First-principles data

- HfTi4N4 (I4/m): r2SCAN meta-GGA atomic volume 10.9 Å^3/atom
- ordered CdTe0.25S0.75 (I-42m): r2SCAN meta-GGA atomic volume 27.6 Å^3/atom